DFT results

Crystal & System & Theory & Remark & Surface energy (mean of both faces) [J/m²] & Energy relative to the bulk monoclinic (P21/c) phase [meV per cation] & Magnitude of the difference between its faces' vacuum levels [eV] \\
\hline
free-standing ZrO$_{2}$ slab (parent phase: monoclinic P21/c, orientation: (111), cation layers: 5) & 2×1 in-plane supercell, unpassivated & r2SCAN+rVV10 & not checked against measurements & 1.56 & 482.1 & 0.00 \\
free-standing (110) slab of polar orthorhombic (Pca21) HfO$_{2}$ with 3 cation layers & polar axis along c, clean surfaces & LDA on r2SCAN+rVV10 geometries & not checked against measurements; it may have no barrier to the lower form; only metastable & 2.13 & 1662.7 & 0.01 \\